Within r²SCAN+rVV10, La4Sb2AsSe in P2/m is found to have an imaginary dielectric function ε2 (interband only) at 0.5 eV of 1.2, an imaginary dielectric function ε2 (interband only) at 0.75 eV of 0.46, an imaginary dielectric function ε2 (interband only) at 1 eV of 0.45, an imaginary dielectric function ε2 (interband only) at 1.25 eV of 1.8, an imaginary dielectric function ε2 (interband only) at 1.5 eV of 4.6 and an imaginary dielectric function ε2 (interband only) at 2 eV of 7.7.

Within r²SCAN, Y2FeAgC in P4/mmm is found to have a R at λ = 450 nm of 44 %, a R at λ = 550 nm of 45 %, a R at λ = 633 nm of 44 % and a R at λ = 650 nm of 43 %.

Within r²SCAN, YSc2Mg9 in R-3m is found to have a saturation magnetization of 0.048 T and a P(EF) of 25 %.

Within r²SCAN+U, Tl2AgPuCl6 in P2_1/c is found to have a Pu spin moment magnitude (with SOC) of 4.56 Bohr magnetons and a net spin magnetisation including spin-orbit coupling of 4.86 μB per formula unit.

La4NiS7 in C2/m was studied in r²SCAN, where its elastic constant C44 equals 42.5 GPa, its elastic constant C55 equals 22.5 GPa, its elastic constant C66 equals 23.8 GPa, its elastic constant C15 equals 19.3 GPa, its elastic constant C25 equals -4.7 GPa and its elastic constant C35 equals -7.1 GPa.

Within r²SCAN, ZrTaSn in P4/nmm is found to have a N(EF) of 0.45 per eV per atom.

Rb3KAg2P2 in Pm was studied in r²SCAN+rVV10, where its electron effective mass along b equals 0.22 m₀, its electron effective mass at 7° from [10−1] equals 0.63 m₀ and its electron effective mass at 6° from [101] equals 0.86 m₀.

Ag3SeF in P2_1/c was studied in r²SCAN+SOC, where its valence-band spin splitting Δv equals 0.00 meV, its spin-splitting parameter α of the valence band equals 0.00 eV Å, its conduction-band spin splitting equals 0.00 meV and its conduction band spin splitting parameter αc equals 0.00 eV Å.

Within r²SCAN, Mg2InTaN4 in I-42m is found to have a V/N of 13.7 A^3/atom.

Zr2Ni in C2/m was studied in r²SCAN, where its hyperbolic spectral bandwidth Δ(ħω) equals 0.00 eV and its average interband ε₂ between 800 and 2500 nm equals 45.

Within r²SCAN+U, Mn2O(PO4) in P-1 is found to have a me* of 4.50 m₀.

FeRh2 in Cm was studied in HSE06, where its theoretical E_gap equals 0.00 eV.